According to ωB97M-V/SMD//B3LYP-D4, the aqueous cleavage of the Si-N bond of Si(NH2)F2-NHSiH3 (a cluster model of silicon nitride) by HF (3 further explicit waters, etchant at 1 mol/L, associative path) (remark: this method missed its lab check) has a ΔG(separated reactants → reactant complex) at 25 °C of 25.5 kJ mol⁻¹, a G_rel of the 1st TS (Si–F formation with 4-fold H transfer, 25 °C, separated reactants as reference) of 38.6 kJ mol⁻¹, a Gibbs free energy at 25 °C of adduct intermediate Int1 referenced to the infinitely separated reactants of -47.2 kJ mol⁻¹, a ΔG‡(TS2) with respect to the separated reactants for Si–O bond formation at 25 °C of -20.0 kJ mol⁻¹, a free energy of intermediate 2 (an adduct) with respect to the isolated reactants at 25 °C of -33.0 kJ mol⁻¹ and a relative free energy of TS3 (3 H transfers, 25 °C, isolated reactants = 0) of -12.1 kJ mol⁻¹.
At the ωB97M-V//r2SCAN+rVV10 level, TiI4 adsorbed on fluorinated α-Al2O3(0001), with 15.3 bridging F per nm² (coverage 0.73 per nm², intact) (remark: not checked against measurements) shows an adsorption energy (negative if bound) of -0.51 eV.
According to r2SCAN meta-GGA, interstitial Y in diamond cubic Si [Fd-3m] (net spin 1 μB at charge +2 and 2 μB at charge +1) (remark: the spin is unsure; from an extrapolated curve; such barriers missed their lab check, and real ones can be far lower) has an electron capture barrier E_b (classical, CCD, initial charge state q = +2) of 0.98 eV and a classical activation energy for hole capture at charge +1, from the CC diagram of 0.33 eV.
At the r2SCAN meta-GGA level, an O atom (bonded to 3 In; 3.46 Å from the defect) at an O vacancy (charge +2; the missing O was bonded to 3 In and 1 Zn; nearest metals In at 2.4 Å, In at 2.4 Å, In at 2.5 Å, Zn at 2.5 Å and Zn at 3.2 Å) in a-InGaZnO (In:Ga:Zn = 4:1:1) (remark: not checked against measurements; a learned potential made the glass; without the cell's charged background, about 0.2 eV higher per unit of positive charge; with the core hole its sign may differ) shows an O 1s XPS binding energy shift (initial-state approximation) referenced to the mean of all O sites in the defect-free film of -0.23 eV and an initial-state O 1s core-level shift (CLS) from the same atom's binding energy in the pristine structure of 0.13 eV.
According to harmonic transition-state theory on r2SCAN+rVV10//rev-vdW-DF2, the bond-breaking step that turns adsorbed CH₃Cl into adsorbed CH₃ plus chlorine adatom on Al/Ni-terminated NiAl(110) (remark: the same calculation in rev-vdW-DF2 missed its lab check on barriers) has a log10(k_1/s⁻¹), forward step, T = 200 °C of 7.0, a log10(k_1/s⁻¹), forward step, T = 300 °C of 8.1, a log10(k_1/s⁻¹), forward step, T = 400 °C of 9.0, a log10 of the reverse reaction rate per site in s⁻¹ at unit coverages and 300 °C of -0.8 and a reactive sticking coefficient at 300 °C (log10) of -3.6.
At the r2SCAN+rVV10 level, the 10-cation-layer free-standing (112̄0) slab of hexagonal wurtzite AlN (P63mc) (adsorbate density 1 HF/27 Å² on each face) (remark: not checked against measurements) shows a surface energy γ (mean of both faces, relative to the crystal and free HF at 0 K) of 0.79 J/m^2, an energy above the bulk hexagonal wurtzite phase (P63mc) plus free HF at 0 K of 132.0 meV per cation and a mean HF uptake energy per molecule, relative to the adsorbate-free film (negative if downhill) of -3.251 eV.
According to LAK on r2SCAN geometries, an O atom (neighbours Ga at 1.84 Å (which has 4 O), In at 2.13 Å (5 O), In at 2.23 Å (5 O); 2.42 Å from the defect) at interstitial H (charge -1; as H on metal; nearest metals In at 1.9 Å, In at 2.0 Å, In at 2.4 Å, Ga at 2.7 Å and Ga at 3.2 Å) in amorphous In-Ga oxide (In:Ga = 2:1) (remark: such values missed their lab check; a learned potential made the glass; usually not the lowest form at this charge) has a ¹⁷O quadrupolar coupling constant C_Q of 4.59 MHz and an electric-field-gradient (EFG) asymmetry η of 0.51.
At the HSE06 (relaxed in HSE06) level, one F atom replacing one O atom in amorphous In-Ga-Zn oxide (In:Ga:Zn atomic ratio 1:3:6) (E_F at the conduction band edge, referenced to half the total energies of F₂ and O₂) (remark: a learned potential made the glass; not checked against measurements) shows a standard deviation of the formation energy over sites, charge state +1 of 0.26 eV.
According to rev-vdW-DF2//r2SCAN+rVV10, the reaction Hf(NMe2)4 → Hf(NMe2)3* + NMe2* (Hf(NMe2)4 = tetrakis(dimethylamido)hafnium) at a full inhibitor layer of butanethiol (bound by BuSH → C4H9S* + ½ H2; 5.6 per nm²) on clean (110) facet of Cu (A = 1.08 nm² per cell) (remark: not checked against measurements; a surface atom is drawn up, over an unknown barrier; from a constrained structure, not a true saddle; the inhibitors move aside, over an unknown barrier) has a TS energy relative to separated reactants of 3.79 eV and an activation barrier from the adsorbed state of 4.27 eV.
According to LAK on r2SCAN geometries, a Zn atom (bonded to 4 O; 3.98 Å from the defect) at interstitial H (charge -1; as H on metal; nearest metals Ga at 1.5 Å, Zn at 2.6 Å, Ga at 3.0 Å, Ga at 3.0 Å and Ga at 3.1 Å) in a-InGaZnO (In:Ga:Zn = 1:3:2) (remark: such values missed their lab check; a learned potential made the glass; usually not the lowest form at this charge) has a ⁶⁷Zn quadrupole coupling constant (C_Q) of 11.1 MHz.
According to r2SCAN+rVV10, an N atom (bonded to 3 Si of the surface) of adsorbed atomic N on Si-terminated bare CoSi₂(111) surface (outermost trilayer Si-Co-Si) (areal coverage of 0.91 per square nanometer) (remark: a bond of the surface opens) has a minimum N–Si bond distance to the substrate of 1.79 Å, a d_max(N–Si_surf) of 1.89 Å and a vertical offset Δz from the highest non-H atom of the pre-adsorption surface of -0.2 Å.
At the r2SCAN meta-GGA level, an In atom (bonded to 6 O; 3.91 Å from the defect) (the higher in shift of 2 such) at an O vacancy holding one H (charge -1; as H on metal; the missing O was bonded to 2 In and 2 Zn; nearest metals In at 2.0 Å, Zn at 2.0 Å, In at 2.5 Å, Zn at 2.8 Å and Ga at 3.6 Å) in a-InGaZnO₄ (remark: not checked against measurements; a learned potential made the glass; it may ionize in a larger cell; metals trap two of the electrons, and in HSE06 such forms are almost never as stable as charge +1; without the cell's charged background, about 0.2 eV higher per unit of positive charge; with the core hole its sign may differ) shows an In 1s XPS binding energy shift (initial-state approximation) referenced to the mean of all In sites in the defect-free film of 0.29 eV and an initial-state In 1s core-level shift (CLS) from the same atom's binding energy in the pristine structure of 0.26 eV.
At the DFT (PBEsol) level, B interstitial segregant at the (103)[010] symmetrical tilt grain boundary in C11b-type MoSi₂ (area per solute atom of 0.99 nm²) (remark: not checked against measurements) shows a Rice-Wang strengthening energy per solute atom (positive = strengthening, negative = embrittling), solute left at its as-cleaved site of -1.55 eV.
At the rev-vdW-DF2 level, atomic F adsorbed on Ru/Si-terminated RuSi(110) (CsCl structure) (in-plane cell area 0.97 nm²) (remark: not checked against measurements; the surface itself rearranges; at best metastable in rev-vdW-DF2) shows an average formation energy per adsorbed species at 10.3 per square nanometre, relative to F₂ in the gas phase of -3.33 eV.
According to r2SCAN meta-GGA, Hf-site Mg next to a missing O atom in ferroelectric orthorhombic HfO₂ (ground-state structure at each charge state q) (remark: the supercell may bias an open shell's anisotropy; not checked against measurements) has a lowest of the three principal elastic dipole components, charge -1, Fermi level pinned to the VBM (positive = lattice dilation) of -3.7 eV, an intermediate principal double-force moment of the defect (elastic dipole, positive = expansive), charge -1, Fermi level at the top of the valence band of 1.6 eV and a P_1 in the -1 charge state for E_F = E_v (elastic dipole principal values ordered P_1 ≥ P_2 ≥ P_3, positive for dilatation of the crystal) of 4.0 eV.
At the DFT-LDA level, Ca-substituted polar orthorhombic HfO₂ with Ca on 3.12% of cation sites and 1.56% of the O sites vacant to compensate it ((001) thin film, in-plane biaxial strain +1%, one Hf₃₁CaO₆₃ quasirandom supercell, homogeneous ferroelectric switching along the polar/spacer layer-exchange path) (remark: the same calculation in r2SCAN+rVV10 missed its lab check; real films switch at far lower fields) shows an intrinsic coercive field from max. dE/dP along the path, forward switching of 26.0 MV/cm and a theoretical intrinsic coercivity from the steepest slope of the polarization-reversal path, backward of 17.4 MV/cm.